tetragonal PtNi<sub>4</sub>Al<sub>5</sub> (P4/mmm) / LDA / formation energy: -0.76 eV/atom
rhombohedral CdB<sub>2</sub>PbO<sub>6</sub> (R-3) / GAM (remark: doubtful: it includes the strain energy of another functional's geometry) / formation energy: -1.49 eV/atom
tetragonal BaAlGeF (P4/nmm) / LDA / formation energy: -1.82 eV/atom
rhombohedral LiMn<sub>2</sub>IO<sub>6</sub> (R3) / r²SCAN / formation energy: -1.43 eV/atom
tetragonal Na<sub>2</sub>HgTe<sub>2</sub> (I4/mmm) / N12 / formation energy: -0.49 eV/atom
orthorhombic Sc<sub>2</sub>InYN<sub>4</sub> (Cmmm) / TPSS (remark: doubtful: it includes the strain energy of another functional's geometry) / formation energy: -1.35 eV/atom
Ca4La4IrRu (I4/mmm) / mBEEF / formation energy: -0.27 eV/atom
tetragonal Ag<sub>5</sub>Cu<sub>4</sub> (I4/mmm) / r²SCAN / formation energy: 0.12 eV/atom
rhombohedral PbCd<sub>5</sub>Te<sub>6</sub> (R3) / SOGGA / formation energy: -0.26 eV/atom
rhombohedral ordered SrTe<sub>0.25</sub>Se<sub>0.75</sub> (R-3m) / r2SCAN+D4 / formation energy: -2.28 eV/atom
tetragonal KNaAl<sub>2</sub>Si<sub>2</sub> (P4mm) / LDA / formation energy: -0.12 eV/atom
Pb2IrRhN2 (Pmmm) / r²SCAN / formation energy: 0.41 eV/atom
orthorhombic Mg<sub>2</sub>ZnSi (Amm2) / r²SCAN / formation energy: -0.07 eV/atom
rhombohedral Ti<sub>2</sub>MnB<sub>6</sub> (R-3m) / PBEsol / formation energy: -0.79 eV/atom
monoclinic SnGe<sub>4</sub>Se<sub>2</sub>Te<sub>3</sub> (Cm) / HSE06 (remark: doubtful: it includes the strain energy of another functional's geometry) / formation energy: -0.12 eV/atom
tetragonal AuInTe<sub>2</sub> (I-42d) / N12 / formation energy: -0.18 eV/atom